Computed values

r2SCAN predicts that the (112) surface of NiCrO4 (Cmcm) has a surface energy γ of 0.64 J m⁻².

r2SCAN+rVV10 gives the (131) facet of Al2SnGeS6 (Fdd2) a surface energy γ of 0.45 J m⁻².

r2SCAN predicts that the (0001) facet of Ho2Th (R-3m) has a surface energy γ of 1.03 J m⁻².

r2SCAN gives the (001) facet of TaV5C4 (C2/m) a surface energy γ of 2.83 J m⁻².

r2SCAN gives the (114) facet of Au7CdAl2 (I4/mmm) a surface energy γ of 0.89 J m⁻².

r2SCAN gives the (001) facet of Rb2VO3 (Cmcm) (remark: may be polar) a surface energy γ of 1.11 J m⁻².

r2SCAN predicts that the (11-26) facet of Th3AsN3 (R-3) has a surface energy γ of 1.01 J m⁻².

r2SCAN gives the (3-2-11) facet of Y2Pd12Ge7 (P-3) a surface energy γ of 1.22 J m⁻².

r2SCAN predicts that the (112) surface of RuNbO4 (I41md) has a surface energy γ of 1.50 J m⁻².

r2SCAN predicts that the (10-11) facet of ZrTi3C2 (R-3m) has a surface energy γ of 2.53 J m⁻².

r2SCAN gives the (111) surface of Sr2Al3Si (Pmm2) a surface energy γ of 0.84 J m⁻².

PBEsol gives the (321) facet of trichromium silicide (Pm-3n) (NM calculation) a surface energy γ of 3.52 J m⁻².

r2SCAN+rVV10 gives the (10-12) facet of niccolite (nickel monoarsenide) (NM calculation) a surface energy γ of 1.24 J m⁻².

r2SCAN predicts that the (110) surface of ZrMoO5 (C2/c) has a surface energy γ of 0.51 J m⁻².

r2SCAN predicts that the (11-20) facet of YCo3Ni2 (P6/mmm) has a surface energy γ of 2.01 J m⁻².

r2SCAN gives the (001) surface of MoRu2 (C2/m) a surface energy γ of 2.99 J m⁻².